Calculated properties

crystal	space group	theory	result
IrSeBr	#156	HSE	computed direct band gap 2.31 eV; computed band gap in the presence of spin-orbit coupling 1.83 eV; computed Eg^dir (with SOC) 1.88 eV
Ca6In2O	#225	r²SCAN	free-carrier plasma energy without interband screening 2.84 eV; ħω of the lowest plasmon 8.85 eV; LSPR quality factor −ε′/ε″ (λ = 633 nm) 0.20; percentage of solar radiation absorbed by an opaque slab 53 %; daylight transmission at 10 nm thickness 34 %; average interband ε₂ between 800 and 2500 nm 7.5
Zr2Co2Sn	#127	r²SCAN	cell volume per atom 17.4 Å³ per atom
HoOsB4	#55	r²SCAN	G 196 GPa; tensile modulus 467 GPa; Poisson coefficient 0.19; ρ 10.9 g/cc; inverse volume compressibility 249 GPa; universal anisotropic index 0.05
lanthanum silver oxysulfide	#129	r2SCAN shifted to the HSE06 gap	computed offset of the absorption onset above the band gap 0.05 eV; optical absorption edge at 10 μm⁻¹ (direct transitions only) 3.77 eV; direct absorption coefficient at 589 nm 0.00 per μm; ideal PCE at 0.5 μm absorber thickness (direct transitions only) 13.2 %
Cs2YAcS4	P2/m	HSE	computed VBM–CBM gap 3.24 eV
C5H3NO3S	#33	r2SCAN+rVV10	average atomic basin volume of carbon from Bader analysis 9.8 Å^3; average atomic basin volume of hydrogen from Bader analysis 5.5 Å^3; average atomic basin volume of oxygen from Bader analysis 16.5 Å^3; average atomic basin volume of nitrogen from Bader analysis 7.3 Å^3; average atomic basin volume of sulfur from Bader analysis 23.6 Å^3
Sc3PdGa3Si2	#189	r²SCAN	(ρλ)_max (worst transport axis) 28.0 ×10⁻¹⁶ Ω m²